silicon carbodiimide nitride [Aea2, no. 41], Al interstitial (Al_i); DD-RSH-CAM (remark: a lower state may be missing; the carriers may be the host's own; a charge may not be stable; this method missed its lab check); transition level (1−/3−) above Ev 5.93 eV; transition level (1−/3−) below Ec 1.54 eV; transition level (3−/4−) above Ev 6.72 eV; transition level (3−/4−) below Ec 0.75 eV
bixbyite indium oxide [Ia-3, no. 206], Pd interstitial (Pd_i); G₀W₀@r2SCAN + r2SCAN relaxation energies (remark: a lower state may be missing; less sure for a partly filled d or f shell; an unsure finite-size correction; the host's gap may be too narrow; not converged with the cell's size; not checked against measurements); transition level (4+/3+) above Ev 0.54 eV
β-Si3N4 [P63/m], S on N's site, on the N site with 3 Si neighbours at a mean 1.74 Å, net spin 0 μB at charge -1 and 1 μB at charge -2, in a metastable form at charge -1; DD-r2SCAN (remark: it has rearranged away from the named sites; one charge is never the lowest (negative U)); double acceptor level (1−/2−) above Ev 4.92 eV; double acceptor level (1−/2−) below Ec 2.03 eV
zinc-blende aluminum antimonide, Ta at the Al position (Ta_Al); r2SCAN+rVV10 with HSE06 band edges (remark: spin-orbit coupling matters here, and is left out; less sure for a partly filled d or f shell); donor level (1+/0) above Ev 0.46 eV; donor level (1+/0) below Ec 1.30 eV